Crystal; Space group; Case; Functional; Result
GaAl2Sb3; P3m1, #156; -; PET-OMat-S (machine-learned potential); elastic constant C44 25.59 GPa
W2MoO9; Cmmm, #65; -1.6% (001) biaxial strain; PBEsol; "distance from Mo to its farthest first-shell neighbor 1.905 angstrom; strain perpendicular to the (001) plane 0.187 %"